Calculated properties

compound, system, theory, remark, result
β-Si3N4(0001) with 6.0 NH2 and 6.0 NH per nm², "surface N atom (bonded to 2 Si, and to Al of the adsorbate; 1.4 Å below the adsorbate-free surface's top heavy atom) beside the adsorbed product of the step N-H* + AlMe2(OiPr) → N-AlMe(OiPr)* + CH4, coverage 0.67 per nm²", HSE06 ΔSCF on r2SCAN+rVV10 geometries, "its lab check passed, but had no case like this; the product may have lower forms", N 1s XPS binding energy referred to the vacuum level of the surface before adsorption and calibrated to a single measured peak 399.94 eV; nitrogen 1s core-electron binding energy shift (ΔCEBE) from the same level in the substrate -0.49 eV
α-cristobalite SiO2(101) with 4.9 single silanols per nm², "N atom (in C8H18MoN2; bonded to C and Mo; accepting an H bond from O; one of 2 alike) of the adsorbed product of the step O-Mo(NtBu)2(NMe2)* + H → O-Mo(NtBu)2* + HNMe2 (earlier: Mo(NtBu)2(NMe2)2 binds at O-H and loses NMe2 as HNMe2), coverage 0.61 per nm²", r2SCAN ΔSCF on r2SCAN+rVV10 geometries, "its lab check passed, but had no case like this; the product may have lower forms", N 1s XPS binding energy referred to the vacuum level of the surface before adsorption and calibrated to a single measured peak 402.83 eV
clean AlN(10-10) surface, "N atom (bonded to 2 C and Si, and to Al of the surface; one of 2 alike) of intact adsorbed SiMe2(NMe2)2, coverage 1.08 per nm²", r2SCAN ΔSCF on r2SCAN+rVV10 geometries, "its lab check passed, but had no case like this; at best metastable, as a reacted form is lower", N 1s XPS binding energy referred to the vacuum level of the surface before adsorption and calibrated to a single measured peak 405.45 eV; nitrogen 1s core-electron binding energy shift (ΔCEBE) from the same level in the substrate 4.34 eV; ΔBE_initial(N 1s) vs. substrate peak 3.74 eV; final-state relaxation term in BE(N 1s) − BE(substrate N 1s) 0.60 eV